First-principles data

compound  symmetry  case  theory  remark  Hf-177 isotropic HFCC [MHz]  ¹⁷⁷Hf dipolar HFC A_dip (A∥ = A_iso + 2A_dip) [MHz]
monoclinic HfO2  P2_1/c  Ni substitutional on Hf (Ni_Hf), charge -1, spin 1/2, about C1 symmetry, nucleus: Hf with 7 O at 2.04 to 2.25 Å, 3.78 Å from the atom with the most spin  HSE  hardly checked against measurements for such a metal; the ground state is unsure; the isotropic part lacks core polarization  -4.82  -1.04